Computed values

| formula | space group | functional | remark | directionally averaged long-wavelength refractive index |
|---|---|---|---|---|
| ordered Rb0.5Na0.5NbO3 | No. 6 | SG4 | - | 2.309 |
| Tl2HSCl | No. 99 | DFT-LDA | doubtful | 2.665 |
| CsKSeS | P3m1 | GGA-PBEsol | - | 1.871 |
| CaZn3O4 | No. 166 | GGA-PBEsol | - | 2.236 |